Calculated properties

Pca2_1 HfO2 (111) slab in vacuum (5 cation layers), [001] polar axis, 1×2 in-plane cell, 1 OH⁻ per 90 Å² cell bound to the positive side, each balanced by one H⁺ bound to the negative side; r2SCAN+rVV10 (remark: not checked against measurements); average bond length in cation layer 1 from the positive polar surface: 2.124 angstrom; average bond length in cation layer 2 from the positive polar surface: 2.127 angstrom; average bond length in cation layer 3 from the positive polar surface: 2.129 angstrom; average bond length in cation layer 4 from the positive polar surface: 2.129 angstrom; average bond length in cation layer 5 from the positive polar surface: 2.109 angstrom
NiSi (Pnma), V on Ni's site; LAK + defect scattering theory (remark: not checked against measurements); direction-averaged residual resistivity per atomic percent in the dilute limit: 30.8 μΩ cm per at.%
non-crystalline SiO2 with 4.1 surface OH groups per square nanometer, reaction O-H* + Hf(NMe2)4 → O-Hf(NMe2)3* + HNMe2 (Hf(NMe2)4 = tetrakis(dimethylamido)hafnium) at a full inhibitor layer of butylphosphonic acid (bound by BuPO3H2 + OH* → PC4H10O3* + H2O; 3.4 per nm²), 1.45 nm² periodic slab, gas held at 10 Pa; transition-state theory on optB88-vdW//r2SCAN+rVV10 (remark: not checked against measurements; from a constrained structure, not a true saddle; one patch of a glass that a learned potential made; the slab has a lower form; with estimated vibrations); decadic logarithm of the rate coefficient in s⁻¹ for reaction out of the adsorbed state at 250 °C: -35.2
Cl at the Σ9 (221)[1-10] symmetric tilt grain boundary in bcc Mo, 1.12 solute atoms per nm²; r2SCAN (remark: this method missed its lab check); impurity segregation energy at its preferred segregation site, relative to its preferred site in bulk molybdenum (negative if bound): -2.37 eV
Si(100)-(2×1) with every dimer capped by one OH and one H, the OH groups aligned on one side of the row, C atom (in C6H10; bonded to 3 H and C; one of 2 alike) of reacted 3-hexyne (inserted into a surface Si-Si bond), areal coverage of 0.85 per square nanometer; PBEsol ΔSCF on r2SCAN+rVV10 geometries (remark: other products may be lower); C 1s XPS binding energy referred to the vacuum level of the surface before adsorption and calibrated to a single measured peak: 289.39 eV
amorphous InGaZnO4, Ga atom (bonded to 4 O; 2.67 Å from the defect) at interstitial H (charge -1; as a hydroxyl; nearest metals Zn at 2.3 Å, Ga at 2.4 Å, Zn at 2.6 Å, Ga at 2.7 Å and Zn at 2.7 Å); r2SCAN (remark: such values missed their lab check; a learned potential made the glass; the structure isn't a minimum in HSE06; it may ionize in a larger cell; metals trap two of the electrons, and in HSE06 such forms are almost never as stable as charge +1; includes a lasting rearrangement of the glass); C_Q(⁷¹Ga): 11.2 MHz; quadrupolar asymmetry parameter ηQ: 0.82
a-In–Ga–Zn–O with cation ratio In:Ga:Zn = 3:1:2, Zn atom (bonded to 6 O at 2.07 to 2.43 Å), quenched structure 6, no defects; HSE06 on r2SCAN geometries (remark: such values missed their lab check; a learned potential made the glass); ⁶⁷Zn NMR quadrupolar coupling parameter C_Q: 15.8 MHz
phosphosilicate glass (P/Si molar ratio 0.125, simulated as Si32P4O74), one triplet O2 molecule, lowest-energy interstitial site of one cell, centre 2.97 Å from the nearest pristine host atom, shortest nonbonded contact O···O 2.89 Å, static configuration; r2SCAN+rVV10 (remark: the glass is a bond-switching model; the search can miss sites where the gas takes an electron or reacts); largest harmonic wavenumber of the guest species with the host immobilized: 1630 cm-1; ω_harm of the guest (2nd highest mode, fixed host): 130 cm-1; 3rd highest harmonic vibrational wavenumber of the guest in the rigid glass: 90 cm-1; 4th largest harmonic wavenumber of the guest species with the host immobilized: 60 cm-1; 5th largest harmonic wavenumber of the guest species with the host immobilized: 60 cm-1